With r²SCAN, we obtain for a (001)-oriented Hf4 N4 Ti1 surface [I4/m] (4.5 Å thick) a surface formation energy of 1.71 J m-2.
With GGA-PBEsol, we obtain for Ge1 Mn5 [Cmmm] (remark: doubtful) a length of lattice vector a of 3.719 angstrom, a unit cell dimension b of 9.720 angstrom, a c-axis lattice parameter of 3.692 angstrom, a D_calc of 8.641 g/cm³, an avg. NN distance r_NN of 2.400 angstrom and a shortest interatomic distance of 2.343 angstrom.
Calculations on bismuth at the tungsten position in hP12-WB2 [P6_3/mmc] (with 25% bismuth) with PBEsol+SOC yield a DOS within ~0.4 eV of E_F of 0.248 states/eV per atom.
Calculations on K1 Li2 Sb1 [Pmmn] with PET-OMat-S (machine-learned potential) yield a lowest zone-center optical phonon frequency (negative if imaginary) of 66.73 1/cm.
With r²SCAN, we obtain for a (110)-oriented Hf1 Zn3 Zr2 surface [P4/mmm] (4.6 Å thick) (remark: doubtful: the cell's symmetry or starting geometry may have kept it from a lower structure) a work function φ of 4.19 eV.
Calculations on iridium at the platinum position (12-fold site) in Ge1 In1 Pt5 [P4/mmm] (on 1 of 20 sublattice sites) with HISS yield a DOS within ~0.4 eV of E_F of 0.363 states/eV per atom.
Calculations on a (10-11)-oriented Co1 Ni1 surface [P-3m1] (4.1 Å thick) with r²SCAN yield a surface formation energy of 2.80 J m-2.
Calculations on aluminum at the lead position (site 1 of 2) in F5 O2 Pb2 V1 [P-1] (on 1 of 8 sublattice sites) with LDA+U (remark: doubtful) yield a calculated largest energy gap near the Fermi level of 1.653 eV.
With PET-MAD-S 1.6 (machine-learned potential), we obtain for palladium at the platinum position in In3 Pt2 [P-3m1] (on 1 of 18 sublattice sites) a substitution energy E_sub of 0.04 eV.
Calculations on a (100)-oriented ordered Hg0.6Zn0.4Te surface [I-4m2] (4.5 Å thick) with MACE-MPA-0 (machine-learned potential) yield a surface formation energy of 0.11 J m-2.
With MS1, we obtain for a (11-20)-oriented L11-ordered AuCu surface (12.7 Å thick) a work function φ of 4.68 eV.
With rVV10, we obtain for an isolated sheet of ordered GaTe0.5S0.5 [P6_3mc] (1 ML) a reciprocal of the direction-averaged inverse hole effective mass of 0.176 m₀.
Calculations on Gd substituting for Ca in CaF2 [Pnma] (1 in 8) with GGA-PBEsol yield a substitution energy E_sub of 1.98 eV.
With GGA-PBEsol, we obtain for a (10-10)-oriented Ge1 Ni1 Pd1 surface [P-62m] (10.8 Å thick) a calculated VBM–CBM gap of 0.00 eV.
With r²SCAN, we obtain for Ga2 Mg3 O8 Sn1 [Cm] a calculated largest energy gap near the Fermi level of 3.057 eV and a calculated electronic gap between occupied and empty levels of 3.057 eV.
With r²SCAN, we obtain for the (11-20) surface of LaNiGe [P63/mmc] (8.2 Å film) a DOS within ~0.2 eV of E_F of 1.099 states/eV per atom.